rocksalt aluminum nitride | DFT (PBE) | density: 4.046 g/cc | mean nearest-neighbour distance: 2.034 Å | a-axis lattice constant: 4.067 Å | average distance from the Al site to its 6 nearest neighbors: 2.034 Å; vs experiment: a = 4.04 Å (rocksalt); AlN (point group 6mm, P63mc): density = 3.26 g/cm³
Zr3CN2 (C2/m), C2/m order with 50% unlike pairs | SevenNet-l3i5 (machine-learned potential) | formation energy: -1.48 eV per atom
BaCaVO<sub>4</sub> (No. 107), (100) plane strained biaxially by +3%, remaining dimensions unchanged | DFT (PBEsol) (remark: doubtful) | strain energy: 15.42 meV atom⁻¹
Zr3TiZn8 (R3m), +1.5% uniaxial strain along [0001] | DFT (r2SCAN) | DOS within ~0.4 eV of E<sub>F</sub>: 0.968 states/eV per atom | strain energy: 1.514 meV atom⁻¹ | longitudinal stress in uniaxial tension (+) or compression (−): 2.219 GPa
Ga<sub>4</sub>Br<sub>7</sub> (No. 166) | DFT (PBEsol) | m<sub>e</sub>*: 0.46 mₑ
Si<sub>6</sub>C<sub>5</sub>Ge (No. 156) | rev-vdW-DF2 | volume: 12.2 Å³ per atom
ordered Hg<sub>0.5</sub>Zn<sub>0.5</sub>S (No. 186), uniaxial strain ε = +1.6% along [11-20] | HSE06@PBE | theoretical bandgap energy: 1.34 eV
ordered Mg<sub>0.25</sub>Zn<sub>0.75</sub>O (No. 115), uniaxial strain ε = +3% along [110] | MACE-MPA-0 (machine-learned potential) | minimum optical phonon frequency ω<sub>min</sub> at the Γ point (imaginary modes negative): 102.1 cm⁻¹
bismuth orthosilicate (No. 220), uniaxial strain ε = +1.6% along [001] | DFT (PBEsol) | density: 6.730 g/cc | mean nearest-neighbour distance: 1.757 Å | minimum distance from Bi to its nearest neighbors: 2.186 Å | distance from bismuth to the furthest atom in its first coordination sphere: 2.201 Å | mean transverse strain ε<sub>trans</sub>: -0.242 %; vs experiment: unstrained Bi4Si3O12 (eulytite, I-43d): density = 6.6 g/cm³
4H-Ge (P63/mmc), +1.8% shear strain between [1-100] and [11-20] | DFT (PBEsol) | theoretical bandgap energy: 0.00 eV
ordered HgSe<sub>0.5</sub>Te<sub>0.5</sub> (No. 160) | Stillinger-Weber (force field) | volume: 30.8 Å³ per atom
palladium monosilicide (No. 194) | DFT (PBE) | DOS within ~0.2 eV of E<sub>F</sub>: 0.467 states/eV per atom | average v<sub>F</sub>: 6.991 10⁵ m/s | Hill shear modulus: 27.96 GPa | modulus of elasticity (Hill average): 78.88 GPa | E − E(P213): -23.01 meV atom⁻¹ | Poisson's ratio (Voigt–Reuss–Hill average): 0.410
Pb<sub>3</sub>BiSb<sub>5</sub>Te<sub>12</sub>, atomically thin sheet | PBE0@PBE | theoretical bandgap energy: 1.76 eV
In<sub>2</sub>GaAl<sub>3</sub>S<sub>9</sub>, atomically thin sheet | HSEsol | theoretical direct gap E<sub>g</sub>,dir: 2.509 eV
MnNbO<sub>4</sub> (No. 65) | r2SCAN+rVV10 (remark: not the ground state) | maximum local spin moment: 3.718 μ_B
Cs<sub>2</sub>LiInCl<sub>4</sub> (No. 99) | PET-OMat-S (machine-learned potential) | minimum optical phonon frequency ω<sub>min</sub> at the Γ point (imaginary modes negative): -31.02 cm⁻¹